Computed values

Crystal  Space group  Case  Method  Remark  Result
YTaSb  P4/nmm  -  r2SCAN  -  resistivity times mean free path, ρλ (along c) 32.29 10⁻¹⁶ Ω m²
Sc₃HfCu₂  P4/mmm  -  r2SCAN  -  resistivity times mean free path, ρλ (along c) 24.56 10⁻¹⁶ Ω m²
Lu2SbO2  I4/mmm  -  r2SCAN  -  resistivity times mean free path, ρλ (along c) 5238 10⁻¹⁶ Ω m²
AlGa₂Ge  P4/mmm  -  PBEsol  -  resistivity times mean free path, ρλ (along c) 5.790 10⁻¹⁶ Ω m²
Pt₅Zn  P4/mmm  -  r2SCAN  -  resistivity times mean free path, ρλ (along c) 10.69 10⁻¹⁶ Ω m²
TiVC  R3̄m  -  r2SCAN  -  resistivity times mean free path, ρλ (along c) 25.11 10⁻¹⁶ Ω m²
Y3C2  P-3m1  -  r2SCAN  -  resistivity times mean free path, ρλ (along c) 280.7 10⁻¹⁶ Ω m²
MgCo₂B₂  I4/mmm  -  r2SCAN  -  resistivity times mean free path, ρλ (along c) 40.33 10⁻¹⁶ Ω m²
LaHfPd₂Ga₂  P3̄m1  -  r2SCAN  -  resistivity times mean free path, ρλ (along c) 17.48 10⁻¹⁶ Ω m²
CaIrP  P-6m2  -  r2SCAN  doubtful  resistivity times mean free path, ρλ (along c) 34.36 10⁻¹⁶ Ω m²
In₂GaAs₂Sb  P3̄m1  -  r2SCAN  -  resistivity times mean free path, ρλ (along c) 14.94 10⁻¹⁶ Ω m²
NbPdGe  P6₃/mmc  -  r2SCAN  -  resistivity times mean free path, ρλ (along c) 14.56 10⁻¹⁶ Ω m²
ZrIr₂Ga  P4/mmm  -  r2SCAN  -  resistivity times mean free path, ρλ (along c) 6.821 10⁻¹⁶ Ω m²
BaIr₂Si₂  I4/mmm  at the lattice parameters of BaCo₂Si₂  PBEsol  -  resistivity times mean free path, ρλ (along c) 16.26 10⁻¹⁶ Ω m²
TaHfSi₂P₂  P4mm  at the lattice parameters of TaNbSi₂P₂  PBEsol  -  resistivity times mean free path, ρλ (along c) 49.69 10⁻¹⁶ Ω m²
KAlO3  P4mm  -  PBEsol  -  resistivity times mean free path, ρλ (along c) 150.4 10⁻¹⁶ Ω m²
CaRhGeSi₂  I4mm  -  r2SCAN  -  resistivity times mean free path, ρλ (along c) 16.58 10⁻¹⁶ Ω m²
ZrRuIrSi2  I-4m2  on the lattice of ZrRuCoSi2  r2SCAN  -  resistivity times mean free path, ρλ (along c) 8.589 10⁻¹⁶ Ω m²
Hf₂ZrN₂  R3̄m  -  r2SCAN  -  resistivity times mean free path, ρλ (along c) 15.86 10⁻¹⁶ Ω m²
AuInSn₂  P4/mmm  -  PBEsol  -  resistivity times mean free path, ρλ (along c) 10.72 10⁻¹⁶ Ω m²; Poisson's ratio (Hill average) 0.414; longitudinal speed of sound in a polycrystal 2.717 km/s; transverse speed of sound in a polycrystal 1.042 km/s; elastic Debye temperature 122.5 K
Rh3P2  P-4m2  -  r2SCAN  -  resistivity times mean free path, ρλ (along c) 13.77 10⁻¹⁶ Ω m²
LaNiCuSi₂  I4̄m2  at the lattice parameters of ZrNiCuSi₂  r2SCAN  -  resistivity times mean free path, ρλ (along c) 10.38 10⁻¹⁶ Ω m²
TiGaSb  P4/nmm  -  r2SCAN  -  resistivity times mean free path, ρλ (along c) 14.29 10⁻¹⁶ Ω m²
LaCuP  I4₁md  at the lattice parameters of LaRhP  r2SCAN  -  resistivity times mean free path, ρλ (along c) 25.07 10⁻¹⁶ Ω m²